First-principles data

* initially bare amorphous HfO2, then modified (O replaced by 2 F: 7.5 per nm²), recoil ejection of HfF5 from the surface, kick along the outward normal to the group HfF5 as a whole with ligands that it shared with its neighbours, which has 2 Hf-F and 4 F-Hf bonds to the surface and whose Hf lies 1.82 Å below the highest atom, 1.19 nm² cell at 0 K: r2SCAN molecular dynamics (remark: not checked against measurements; a learned potential made the glass) estimated outward kinetic energy Ek retained by HfF5 after ejection by a recoil of 16.67 eV 0.36 eV, estimated outward kinetic energy Ek retained by HfF5 after ejection by a recoil of 20.61 eV 5.83 eV